Simulation summary

[HSE06 hybrid DFT] Rb4CdP2 (R-3m), K substituting for Rb (9-fold site), 1 in 16: calculated widest gap near the Fermi level = 1.293 eV, calculated gap between filled and empty levels = 1.293 eV
[DFT-LDA] TaCrC2 (P4/mmm, no. 123), (110) face, 4.3 Å film (remark: doubtful: it includes the strain energy of another functional's geometry): surface energy = 1.8 J/m²
[DFT-LDA] HgLiK2F6 (Fm-3m, no. 225): bulk modulus = 64 GPa
[GGA-PBEsol] InIr4Ti3 (P4/mmm, no. 123), substitutional Cd on the In site (Cd_In), 1 in 4: substitution energy = 0.4 eV
[DFT-LDA] ZnRuHf2 (P4/mmm, no. 123): density of states within about 0.2 eV of the Fermi level = 0.433 states/eV per atom
[r2SCAN meta-GGA] CuInO3 (R3m): formation energy = -1.2 eV per atom
[GGA-PBEsol] Ni2WTi3 (P4/mmm, no. 123), (110) face, 4.4 Å film: surface energy = 2.2 J/m²
[GGA-PBEsol] Mg4Pt2GaSi (P-6m2): volume = 17 Å³ per atom
[TASK] Ni2TiLaGe2 (P-3m1, no. 164), (11-20) face, 4.1 Å film: work function = 3.3 eV
[r²SCAN+rVV10] CrCs3F6 (Fm-3m, no. 225): largest spin moment on one atom = 2.544 μB
[MS1] ZrHfPbBaO6 (F-43m, no. 216): calculated band gap = 3.2 eV
[PBEsol+DMFT] V2CsS2O (P4/mmm, no. 123): largest lasting moment of a d shell in the paramagnet = 2.150 μB, largest instantaneous moment of a d shell = 2.500 μB
[GGA-PBEsol] Ga6RhSr2 (P-3m1, no. 164): lattice constant a = 5.996 Å, lattice constant c = 5.771 Å, density = 6.436 g/cm³, mean distance to the nearest neighbour = 2.690 Å, shortest distance between two atoms = 2.563 Å
[SCAN+rVV10] Al2GaAsSb2 (I-4m2, no. 119): calculated widest gap near the Fermi level = 0.577 eV, calculated gap between filled and empty levels = 0.577 eV
[GGA-PBEsol] TaTiSi (P4/nmm, no. 129), (101) face, 9.6 Å film: density of states within about 0.2 eV of the Fermi level = 1.000 states/eV per atom
[DD-RSH-CAM] Tl3BO3 (P63/m), Ga substituting for B, 1 in 4: calculated widest gap near the Fermi level = 2.076 eV, calculated gap between filled and empty levels = 2.076 eV
[GGA-PBEsol] Pd4Zr2HfAs4 (P1, no. 1), neutral vacancy on the As sublattice (V_As) (site 2 of 4), 33-atom cell: density of states within about 0.4 eV of the Fermi level = 0.369 states/eV per atom
[GGA-PBEsol] Ba6SSe3Te2 (C2/m, no. 12), neutral vacancy on the Ba sublattice (V_Ba) (next to 2 S, 3 Se and 1 Te), 36-atom cell (remark: doubtful: the moment doesn't fit the electron count, so bands are partly filled on this k-mesh): net spin moment of the cell = 0.772 μB, largest spin moment on one atom = 0.165 μB
[r²SCAN+D3(BJ)-ATM] V5Ba5O14 (P-3m1, no. 164), substitutional C on the O site (C_O) (2-fold site), 1 in 14: substitution energy = 6.3 eV
[HSE06 hybrid DFT] Pt7Mg (Fm-3m, no. 225), substitutional Cu on the Pt site (Cu_Pt) (next to 12 Pt), 1 in 28: substitution energy = -0.2 eV
[PBEsol+DMFT] Co3Ni3Si4 (Pmm2), neutral Si vacancy (site 2 of 4), 30-atom cell: largest lasting moment of a d shell in the paramagnet = 0.442 μB, largest instantaneous moment of a d shell = 1.466 μB
[GGA-PBEsol] TiTa3P4 (C2, no. 5): formation energy = -1.0 eV per atom
[r2SCAN meta-GGA] GaAu2Zr (Fm-3m, no. 225), (110) face, 9.3 Å film: work function = 4.7 eV
[r²SCAN+SOC] BaRh2B2 (I4/mmm), neutral H interstitial, 25-atom cell: density of states within about 0.4 eV of the Fermi level = 0.282 states/eV per atom
[HSE06 hybrid DFT] AlAu2Pd2 (I4/mmm, no. 139), (110) face, 8.2 Å film: calculated band gap = 0.0 eV
[HSE06 hybrid DFT] VLuO4 (C2/c, no. 15), substitutional Rh on the vanadium site (Rh_V), 1 in 4: lattice constant a = 4.991 Å, lattice constant c = 11.00 Å, mean distance from the doped site to its 4 nearest neighbours = 1.835 Å, change in volume per atom = 0.327 %
[rigid-ion Morse (force field)] GeO2 (C2/m, no. 12): shear modulus (Hill average) = 112.0 GPa, Young's modulus (Hill average) = 287.5 GPa, Poisson's ratio (Hill average) = 0.284, longitudinal speed of sound in a polycrystal = 7.965 km/s, transverse speed of sound in a polycrystal = 4.374 km/s, elastic Debye temperature = 676.1 K; vs experiment: GeO2 (amorphous): Poisson's ratio 0.209 (298 K), transverse speed of sound 2.21 km/s (290 K); GeO2 (amorphous, glass): Young's modulus 43.3 GPa; GeO2 (amorphous, vitreous): shear modulus 18.1 GPa (298 K); GeO2 (rutile, P42/mnm): longitudinal speed of sound 8.56 km/s (298 K), Debye temperature 773.3 K (293 K, from elastic constants, Hill average of single-crystal elastic constants, ultrasonic pulse)
[HSE06 hybrid DFT] Zn7S4Se3 (Cm, no. 8), neutral interstitial S (S_i), 28-atom cell: calculated widest gap near the Fermi level = 2.666 eV, calculated gap between filled and empty levels = 2.666 eV
[r2SCAN meta-GGA] Ga4Au3La2Mg (P-4m2, no. 115), neutral vacancy on the La sublattice (V_La), 30-atom cell, from the pure elements: formation energy = 4.2 eV
[r²SCAN+rVV10] ZnHg2Cd3Te6 (P1, no. 1), substitutional Bi on the Te site (Bi_Te) (site 6 of 6), 1 in 18: calculated widest gap near the Fermi level = 0.392 eV, calculated gap between filled and empty levels = 0.000 eV
[HSE06 hybrid DFT] In5Cu (I4/mcm, no. 140), (100) face, 3.5 Å film (remark: doubtful): density of states within about 0.2 eV of the Fermi level = 0.312 states/eV per atom
[PET-OMat-S (machine-learned potential)] Fe5CoPt4 (Pmmm): shear modulus (Hill average) = 93.32 GPa, Young's modulus (Hill average) = 240.2 GPa, Poisson's ratio (Hill average) = 0.287, longitudinal speed of sound in a polycrystal = 4.645 km/s, transverse speed of sound in a polycrystal = 2.539 km/s, elastic Debye temperature = 360.1 K